Calculated properties

Task: estimate the DFT (PBEsol) result for Ge2V2Te5 (No. 164).
Answer: mass per unit volume 6.587 g cm⁻³, average nearest-neighbor distance ⟨dNN⟩ 2.792 Å, lattice parameter a 3.974 Å, c-axis lattice parameter 16.32 Å and average nearest-neighbor distance at the 6-coordinate V site 2.769 Å

Task: estimate the DFT-LDA result for zinc indium telluride (ZnIn2Te4) (No. 82) (at 6 GPa).
Answer: CBM effective mass 0.28 m_0

Q: What does MS2 give for ZrTi3O8 (P-4m2) (+0.75% uniaxial strain along [110])?
A: The calculated Eg (direct) is 2.626 eV.

Task: estimate the PET-OMAD-S (machine-learned potential) result for Nb2CN (No. 227).
Answer: average volume per atom 10.8 A^3/atom

Task: estimate the DFT (PBEsol) result for WTa (No. 65) (-3.6% biaxial strain in the (100) plane, other dimensions held).
Answer: electronic DOS in a window of about ±0.2 eV centered on the Fermi energy 0.581 states/eV per atom, Fermi-surface average of vF 7.767 10⁵ m/s, E(ε) − E(0) 87.46 meV per atom and half-trace of the in-plane stress tensor (compression negative) -25.74 GPa

Q: What does DFT (PBE) give for AlGa6Sb7 (No. 8)?
A: The lattice parameter a is 19.13 Å, the unit-cell parameter b is 4.407 Å, the c-axis lattice parameter is 10.77 Å, the mass per unit volume is 5.115 g cm⁻³, the average nearest-neighbor distance ⟨dNN⟩ is 2.692 Å and the angle between the a and c axes of the conventional cell is 111.9 degrees.

Q: What does GW (G0W0 from PBE) give for NbLaBa2O6 (No. 12)?
A: The calculated Eg (direct) is 4.505 eV.

Task: estimate the r2SCAN meta-GGA result for BaYCu2O5 (P4/mmm) (-0.75% biaxial strain in the (001) plane).
Answer: electronic DOS in a window of about ±0.2 eV centered on the Fermi energy 0.451 states/eV per atom and half-trace of the in-plane stress tensor (compression negative) -2.704 GPa